DFT results

crystal & symmetry & functional & remark & highest optical phonon frequency at Γ [cm⁻¹] \\
\hline
monoclinic Cu$_{3}$BiSe$_{4}$ & C2/m & PET-OMAD-S (machine-learned potential) & without LO-TO splitting & 243 \\